DFT results

We ran r2SCAN+rVV10 on Br5Fr2Na3 [C2/m, No. 12] and found that its heat of formation is -1.8 eV per atom.
We ran r2SCAN on FeRh4VZn2 [P4/mmm, No. 123] and found that its heat of formation is -0.5 eV per atom.
As measured, La2S3 (phase not stated) has a formation enthalpy of -1180 kJ/mol, or -2.446 eV/atom (298 K, solution calorimetry). We ran r2SCAN+rVV10 on lanthanum(III) sulfide [Ia-3, No. 206] and found that its heat of formation is -2.5 eV per atom.
When CoInPtZr [F-43m, No. 216] is calculated with r2SCAN, the heat of formation is -0.7 eV per atom.
We ran r2SCAN on InO6PuSr2 [P2_1/c, No. 14] and found that its heat of formation is -2.9 eV per atom.
When Ca3Fe2O7 [Cmc2_1, No. 36] is calculated with r2SCAN+U, the heat of formation is -2.4 eV per atom.
When I8K2Pa [C2/m, No. 12] is calculated with r2SCAN+rVV10, the heat of formation is -1.1 eV per atom.
When Rh3Sn2 [P-3m1, No. 164] is calculated with r2SCAN, the heat of formation is -0.3 eV per atom.
We ran r2SCAN on Cd2F8Rh [C2/m, No. 12] and found that its heat of formation is -2.1 eV per atom.
When Ca2Pd5ScZn2 [P4/mbm, No. 127] is calculated with r2SCAN, the heat of formation is -0.7 eV per atom.
When lithium dihydrogen arsenate [Pna2_1, No. 33] is calculated with r2SCAN, the heat of formation is -1.5 eV per atom.
When Ag2In3Sr3 [Cmcm, No. 63] is calculated with r2SCAN, the heat of formation is -0.4 eV per atom.
When RbLiHgF6 [P312] is calculated with r2SCAN, the heat of formation is -2.0 eV per atom.
We ran r2SCAN+rVV10 on LiS4SbTl2 [I-4, No. 82] and found that its heat of formation is -0.6 eV per atom.
We ran r2SCAN on CeCuSi [P6_3/mmc, No. 194] and found that its heat of formation is -0.6 eV per atom.
When CuOSbSe2Sr [P2_1/m, No. 11] is calculated with r2SCAN, the heat of formation is -1.3 eV per atom.